DFT results

Ga on Al's site near the interface of amorphous Al2O3 on amorphous InGaZnO4, 1.3 Å into the amorphous Al2O3 from interface 2, at a site bonded to 4 O; HSE06 (remark: one site in one model; shallow levels aren't counted); charge state stable throughout the band gap of amorphous InGaZnO4: 0.00 e